1. 2H-MoTe2 (P63/mmc) with V on 2% of the Mo sites (2.6×10²⁰ cm⁻³), bulk layered crystal, periodic array of neutral dopants, at the undoped r2SCAN+rVV10 lattice: r²SCAN on r²SCAN+rVV10 geometries (remark: not checked against measurements) change in the hole Fermi energy due to spin-orbit coupling (measured down from the valence band edge, rigid-band undoped host, same hole count) -0.013 eV
2. HfS2:Ta (space group P-3m1) with Ta substituting 11.1% of Hf, [Ta_Hf] = 1.7×10²¹ cm⁻³, layered bulk, ordered array of neutral dopants, undoped r2SCAN+rVV10 cell: r²SCAN on r²SCAN+rVV10 geometries (remark: not checked against measurements) SOC-induced change in EF − E_CBM (undoped host, rigid-band approximation, same electron concentration) 0.000 eV
3. W-substituted Zn2SnO4 (P4122) (6.25% Sn-site substitution, [W] = 7.7×10²⁰ cm⁻³), neutral dopants arranged periodically, cell fixed to the undoped r2SCAN cell: DFT-r2SCAN (remark: not checked against measurements; dopant states pin the Fermi level, so the carrier count is an estimate) SOC-induced change in EF − E_CBM (undoped host, rigid-band approximation, same electron concentration) 0.000 eV